Simulation summary

Formula, Case, Theory, Remark, ¹⁷O QCC (C_Q) [MHz]
amorphous In-Ga-Zn oxide (In:Ga:Zn = 3:2:1), "O atom (bonded to 3 In and 1 Zn at 1.96 to 2.25 Å), defect-free, quenched sample 6", HSE06 on r2SCAN geometries, such values missed their lab check; a learned potential made the glass, 2.73